compound	space group	theory	result
trigonal LuSnSbO$_6$	No. 149	DD-RSH-CAM with spin-orbit coupling	calculated energy by which the lowest direct gap exceeds the band gap with the DD-RSH-CAM functional 0.07 eV
orthorhombic LiV$_4$O$_{10}$	No. 31	r2SCAN+U	net spin moment 0.00 μ_B/atom